With a mean-field microkinetic model on r2SCAN+rVV10//rev-vdW-DF2 (worse than guessing on published processes), we obtain for the IrCl(CO)3/SiH4/H2 thermal ALD process for IrSi on Si-terminated IrSi(011) (b < a < c) (doses: 10 Pa for 2 s then 100 Pa for 10 s then 100 Pa for 10 s, with 5 s purges) (remark: this model missed its lab check; growth from the precursor alone may be false; the model has no sink for the precursor's carbon, so any that stays limits growth; some by-products' volatility is assumed; unlimited, CVD-like growth from an endless supply of gas, off the film's composition; the amount may depend on the film's assumed reach) a net growth per cycle (GPC) of Ir at 400 °C of 47 atoms/nm² and a net growth per cycle (GPC) of Si at 400 °C of 79 atoms/nm². With a mean-field microkinetic model on RPBE//rev-vdW-DF2 (worse than guessing on published processes), we obtain for the (EtCp)Ir(CO)2/O3/H2 three-step thermal ALD process for Ir on Ir(111) (doses: 10 Pa for 2 s then 100 Pa for 10 s then 100 Pa for 10 s, with 5 s purges) (remark: this model missed its lab check; the precursor already loosens a ligand as it lands; the model has no sink for the precursor's carbon, so any that stays limits growth; etching; that may be false, as this functional puts deposition too far uphill; etching may be this functional's error) a net growth per cycle (GPC) of Ir at 100 °C of -1.5 atoms/nm², a net growth per cycle (GPC) of Ir at 200 °C of -5.8e+06 atoms/nm², a net growth per cycle (GPC) of Ir at 300 °C of -5.3e+06 atoms/nm² and a net growth per cycle (GPC) of Ir at 400 °C of -4.9e+06 atoms/nm².